Cd3HgSe4 (space group Pm, #6), P_{Se} center (site 3 of 4), x_P = 6.25% by r²SCAN (remark: doubtful) -> total spin magnetic moment of the cell 0.246 μB, largest atomic spin magnetic moment 0.051 μB